- bare RuAl(110), intact adsorbed SiI4, coverage 1.00 per nm²: r²SCAN on r²SCAN+rVV10 geometries (remark: at best metastable, as a reacted form is lower) work function of the adsorbate-covered surface 5.12 eV